{"formula": "TiRhAs", "sg": "Pnma", "case": "Hf substituting for Ti, 1 in 8", "xc": "HISS", "remark": "doubtful: the average over energy may be far from the value at the Fermi level itself, and can even change the other way", "density of states within about 0.4 eV of the Fermi level [states/eV per atom]": 0.185}
{"formula": "GeSiC3", "sg": "Cm", "case": "B substituting for C (BC) (site 6 of 6), 1-in-18 replacement", "xc": "r²SCAN", "density of states within about 0.4 eV of the Fermi level [states/eV per atom]": 0.070}
{"formula": "Zr3AlN2", "sg": "P63/mmc", "case": "Nb substituting for Zr (NbZr) (6-fold site), 1-in-24 replacement", "xc": "HSE06", "substitution energy [eV]": 1.65}
{"formula": "Hf5Ti3C8", "sg": "P1", "case": "neutral Ti-on-Hf antisite (site 3 of 5), 48-atom cell", "xc": "OFR2", "density of states within about 0.4 eV of the Fermi level [states/eV per atom]": 0.154}